HSE predicts that the (010) surface of Cu2SiTe3 [Cc] (18.7 Å film) has a computed E<sub>g</sub> of 0.35 eV.